Computed values

Crystal; Symmetry; System; Functional; Surface energy σ [J m⁻²]
HfPd4Au4 intermetallic; I4/mmm; (100) surface, 8.6 Å film; PET-MAD-S 1.6 (machine-learned potential); 1.5